Computed values

r2SCAN+rVV10 predicts that tetragonal RbCaAs (rubidium calcium arsenide) in P4/nmm (at T = 600 K) has a force from third-order IFCs as % of that from second-order IFCs at classical thermal displacements of 28, a percent 4-phonon contribution to τ⁻¹ of heat-carrying phonons of 26 and a percentage contribution of tunneling to thermal conductivity of 12. DFT-r2SCAN predicts that La6RhO12 in R-3 (at 600 K) has a force from third-order IFCs as % of that from second-order IFCs at classical thermal displacements of 22, a percent 4-phonon contribution to τ⁻¹ of heat-carrying phonons of 9 and a percentage contribution of tunneling to thermal conductivity of 28. DFT-r2SCAN gives rhombohedral Pa6NpN12 (protactinium neptunium nitride) in R-3 (at T = 300 K) a force from third-order IFCs as % of that from second-order IFCs at classical thermal displacements of 10, a percent 4-phonon contribution to τ⁻¹ of heat-carrying phonons of 3 and a percentage contribution of tunneling to thermal conductivity of 5. DFT-r2SCAN predicts that rhombohedral Sr6CaSn(BO3)6 in R-3 (at T = 600 K) has a force from third-order IFCs as % of that from second-order IFCs at classical thermal displacements of 19, a percent 4-phonon contribution to τ⁻¹ of heat-carrying phonons of 22 and a percentage contribution of tunneling to thermal conductivity of 51.